Computed values

crystal  space group  system  functional  remark  isotropic hyperfine parameter a(⁶⁹Ga) [MHz]  ⁶⁹Ga anisotropic hyperfine parameter b (A∥ = a + 2b) [MHz]
wurtzite gallium nitride  P63mc  Ti_{Ga}, charge 0, spin 1/2, about Cs symmetry, nucleus: Ga with 4 N at 1.93 to 1.95 Å, 3.23 Å from the atom with the most spin, mean of 2 alike  r2SCAN on HSE06 geometries  the isotropic part lacks core polarization; in a test radical the isotropic part was over 25% off the all-electron value  90.0  2.50
beta-gallium oxide  -  Vac_{Ga}, charge -2, spin 1/2, on the Ga site with 4 O at a mean 1.84 Å, about Cs symmetry, nucleus: Ga with 4 O at 1.83 to 1.87 Å, 4.29 Å from the atom with the most spin  HSE06  the state is in doubt; the isotropic part lacks core polarization  -4.13  0.37